We ran optB86b-vdW on r²SCAN geometries on solute K atoms in Ta2N (ditantalum nitride) (P-31m) (rich limits set by the pure elements or spontaneous vacancies, ignoring other compounds) (remark: the same calculation in r2SCAN missed its lab check) and found that its activation energy for Ta-vacancy-mediated diffusion at equilibrium under Ta-rich conditions, referenced to the most stable site is 6.14 eV and its Q (V_Ta mechanism, equilibrium, N-rich, from the most stable site) is 4.59 eV.

We ran optB86b-vdW on r²SCAN geometries on solute La atoms in Ta2C (tantalum hemicarbide) (P-3m1) (rich limits set by the pure elements or spontaneous vacancies, ignoring other compounds) (remark: the same calculation in r2SCAN missed its lab check) and found that its activation energy for Ta-vacancy-mediated diffusion at equilibrium under Ta-rich conditions, referenced to the most stable site is 7.50 eV and its Q (V_Ta mechanism, equilibrium, C-rich, from the most stable site) is 6.51 eV.

When solute Ge atoms in TaN (tantalum nitride) (P-62m) (rich limits set by the pure elements or spontaneous vacancies, ignoring other compounds) is calculated with PBEsol on r²SCAN geometries (remark: the same calculation in r2SCAN missed its lab check; may not be converged with the cell's size; this route is in doubt), the activation energy for Ta-vacancy-mediated diffusion at equilibrium under Ta-rich conditions, referenced to the most stable site is 7.48 eV and the Q (V_Ta mechanism, equilibrium, N-rich, from the most stable site) is 4.79 eV.